Within PBEsol, monoclinic WTa₃C₂N₂ (Cm, no. 8) is found to have a density of states within about 0.2 eV of the Fermi level of 0.390 states/eV per atom.